formula; space group; case; functional; mean distance to the nearest neighbour [Å]; shortest distance from La to its first shell of neighbours [Å]; longest distance from La to its first shell of neighbours [Å]
LaAuS₂; P2₁/m; under uniaxial strain of +3.6% in the [100] direction, other dimensions fixed; PBEsol; 2.597; 2.878; 2.932